Computed values

Formula, System, Theory, Unrelaxed defect formation energy [eV]
monoclinic Ba2BiTaO6, "neutral Bi vacancy (V_Bi), Bi-rich regime", r2SCAN meta-GGA, 5.66